Calculated properties

Formula	Case	Method	Remark	²H quadrupole coupling C_Q (eQV_zz/h) [MHz]	Quadrupole asymmetry parameter η
amorphous ternary oxide containing indium and zinc in a mole ratio of 1 to 5	H atom (neighbours Zn at 1.62 Å (which has 3 O), Zn at 1.87 Å (4 O), Zn at 2.05 Å (4 O); nearest O at 2.69 and 2.72 Å) at interstitial H (charge -1; as H on metal; nearest metals Zn at 1.6 Å, Zn at 1.9 Å, Zn at 2.1 Å, Zn at 3.0 Å and Zn at 3.1 Å)	LAK on r2SCAN geometries	such values missed their lab check, which had only other elements; a learned potential made the glass; usually not the lowest form at this charge	0.058	0.57
amorphous 1:2:1 indium-gallium-zinc oxide	H atom (neighbours Ga at 1.57 Å (which has 3 O); nearest O at 2.70 and 2.73 Å) at an O vacancy holding two H (charge +2; as one H on metal and a hydroxyl; the missing O was bonded to 2 Ga and 1 Zn; nearest metals Ga at 1.6 Å, Zn at 2.7 Å, Ga at 2.8 Å, Ga at 2.8 Å and Ga at 3.1 Å)	r²SCAN	such values missed their lab check, which had only other elements; a learned potential made the glass	0.070	0.07
amorphous In-Ga oxide (In:Ga = 2:1)	H atom (of a hydroxyl; nearest O at 0.973 and 2.00 Å; its O has In at 2.26 Å (which has 6 O), In at 2.32 Å (6 O)) at interstitial H (charge +1; as a hydroxyl; nearest metals In at 2.5 Å, Ga at 2.6 Å, In at 2.6 Å, Ga at 2.8 Å and In at 2.8 Å)	HSE06 on r2SCAN geometries	such values missed their lab check, which had only other elements; a learned potential made the glass	0.271	0.04
amorphous 1:3:6 indium-gallium-zinc oxide	H atom (of a hydroxyl; nearest O at 0.987 and 1.75 Å; its O has Ga at 2.00 Å (which has 5 O), Zn at 2.10 Å (4 O), Zn at 2.15 Å (3 O)) at interstitial H (charge -1; as a hydroxyl; nearest metals Zn at 2.6 Å, Zn at 2.6 Å, Zn at 2.6 Å, Ga at 2.6 Å and Zn at 2.8 Å)	HSE06 on r2SCAN geometries	such values missed their lab check, which had only other elements; a learned potential made the glass; it may ionize in a larger cell; metals trap two of the electrons, and in HSE06 such forms are almost never as stable as charge +1; includes a lasting rearrangement of the glass	0.226	0.03
amorphous 3:2:1 indium-gallium-zinc oxide	H atom (neighbours Zn at 1.69 Å (which has 5 O), Ga at 1.77 Å (4 O); nearest O at 2.34 and 2.58 Å) at an O vacancy holding one H (charge -1; as H on metal; the missing O was bonded to 1 In, 2 Ga and 1 Zn; nearest metals Ga at 1.8 Å, In at 1.9 Å, Ga at 2.3 Å, Zn at 2.3 Å and Ga at 3.5 Å)	LAK on r2SCAN geometries	such values missed their lab check, which had only other elements; a learned potential made the glass; metals trap two of the electrons, and in HSE06 such forms are almost never as stable as charge +1	0.066	0.16
amorphous In-Ga oxide (In:Ga = 1:2)	H atom (neighbours In at 1.81 Å (which has 5 O), Ga at 1.89 Å (4 O); nearest O at 2.46 and 2.49 Å) at interstitial H (charge -1; as H on metal; nearest metals In at 1.8 Å, Ga at 1.9 Å, Ga at 2.6 Å, In at 2.7 Å and Ga at 3.2 Å)	HSE06 on r2SCAN geometries	such values missed their lab check, which had only other elements; a learned potential made the glass; usually not the lowest form at this charge	0.053	0.51
amorphous In-Ga-Zn oxide (In:Ga:Zn = 2:1:2)	H atom (neighbours Ga at 1.63 Å (which has 3 O), Zn at 1.78 Å (3 O), In at 2.37 Å (4 O); nearest O at 2.69 and 2.90 Å) at an O vacancy holding two H (charge 0; as two H on metals; the missing O was bonded to 1 In, 1 Ga and 1 Zn; nearest metals Ga at 1.7 Å, Zn at 2.1 Å, In at 2.2 Å, Zn at 3.4 Å and Ga at 3.5 Å)	LAK on r2SCAN geometries	such values missed their lab check, which had only other elements; a learned potential made the glass	0.063	0.51
amorphous ternary oxide containing indium and zinc in a mole ratio of 1 to 2	H atom (neighbours Zn at 1.81 Å (which has 4 O), In at 1.90 Å (4 O); nearest O at 2.54 and 2.59 Å) at an O vacancy with one H 4.2 Å away (charge -1; as H on metal; the missing O was bonded to 2 In and 2 Zn; the metals nearest to the vacant site are In at 1.6 Å, Zn at 2.0 Å, Zn at 2.5 Å, In at 3.1 Å and Zn at 3.3 Å)	HSE06 on r2SCAN geometries	such values missed their lab check, which had only other elements; a learned potential made the glass; it may ionize in a larger cell; metals trap two of the electrons, and in HSE06 such forms are almost never as stable as charge +1; the sign means little, as η is near 1	0.031	0.90
amorphous 4:1:1 indium-gallium-zinc oxide	H atom (neighbours Zn at 1.60 Å (which has 3 O), In at 1.83 Å (4 O); nearest O at 2.29 and 2.50 Å) at an O vacancy with one H 2.9 Å away (charge -1; as H on metal; the missing O was bonded to 3 In and 1 Zn; the metals nearest to the vacant site are In at 1.9 Å, In at 2.1 Å, Zn at 2.2 Å, In at 2.2 Å and In at 3.6 Å)	HSE06 on r2SCAN geometries	such values missed their lab check, which had only other elements; a learned potential made the glass; it may ionize in a larger cell; metals trap two of the electrons, and in HSE06 such forms are almost never as stable as charge +1	0.064	0.60
amorphous In-Ga-Zn oxide (In:Ga:Zn = 2:1:3)	H atom (neighbours Zn at 1.74 Å (which has 2 O), Zn at 1.79 Å (3 O), Zn at 2.09 Å (4 O), Zn at 2.17 Å (4 O); nearest O at 2.51 and 2.59 Å) at an O vacancy holding one H (charge -1; as H on metal; the missing O was bonded to 1 In and 2 Zn; nearest metals Zn at 1.2 Å, In at 1.8 Å, Zn at 2.0 Å, Zn at 3.2 Å and Zn at 3.3 Å)	HSE06 on r2SCAN geometries	such values missed their lab check, which had only other elements; a learned potential made the glass; it may ionize in a larger cell; metals trap two of the electrons, and in HSE06 such forms are almost never as stable as charge +1	-0.037	0.57
amorphous ternary oxide containing indium and gallium in a mole ratio of 1 to 5	H atom (of a hydroxyl; nearest O at 0.989 and 1.76 Å; its O has Ga at 1.96 Å (which has 5 O), In at 2.13 Å (6 O)) at interstitial H (charge +1; as a hydroxyl; nearest metals Ga at 2.5 Å, Ga at 2.6 Å, In at 2.7 Å, Ga at 3.2 Å and Ga at 3.4 Å)	LAK on r2SCAN geometries	such values missed their lab check, which had only other elements; a learned potential made the glass; includes a lasting rearrangement of the glass	0.219	0.12
amorphous Ga-Zn oxide (Ga:Zn = 1:2)	H atom (neighbours Zn at 1.56 Å (which has 2 O); nearest O at 2.84 and 3.00 Å) at an O vacancy with one H 2.6 Å away (charge -1; as H on metal; the missing O was bonded to 4 Zn; the metals nearest to the vacant site are Zn at 1.5 Å, Zn at 1.6 Å, Zn at 1.8 Å, Zn at 2.1 Å and Zn at 3.5 Å)	LAK on r2SCAN geometries	such values missed their lab check, which had only other elements; a learned potential made the glass; metals trap two of the electrons, and in HSE06 such forms are almost never as stable as charge +1	0.069	0.01